Calculated properties

Calculations on a surface Zr atom (bonded to 6 O; 1.4 Å below the adsorbate-free surface's top heavy atom) beside the adsorbed product of the step O-H* + O-Hf(C5H5)(NMe2)2* → (O)2Hf(C5H5)(NMe2)* + HNMe2 (earlier: HfCp(NMe2)3 binds at O-H and loses NMe2 as HNMe2) on surface-hydroxylated m-ZrO$_{2}$($\bar{1}$11) (4.5 OH_br/nm²) (coverage 0.75 per nm²) with r2SCAN on r2SCAN+rVV10 geometries (remark: the product may have lower forms) yield a Q$_{Bader}$ of Zr (ground state) of 2.64 e and a Zr Bader charge (core-hole state, incl. hole charge) of 2.68 e.
With DFT-r2SCAN, we obtain for hafnium-site magnesium in ordered Hf$_{0.5}$Zr$_{0.5}$O$_{2}$ (Pc) (polar orthorhombic phase, Hf and Zr in alternate (001) planes, charge -2) an average Bader charge of 2 Zr atoms 3.4 Å from the defect center of 2.67 e, an atoms-in-molecules (AIM) charge of one hafnium atom 3.5 Å from the defect's center of 2.65 e, an atoms-in-molecules (AIM) charge of one zirconium atom 3.5 Å from the defect's center of 2.67 e, an atoms-in-molecules (AIM) charge of one oxygen atom 3.6 Å from the defect's center of -1.32 e, an atoms-in-molecules (AIM) charge of one hafnium atom 3.6 Å from the defect's center of 2.65 e and an atoms-in-molecules (AIM) charge of one zirconium atom 3.6 Å from the defect's center of 2.65 e.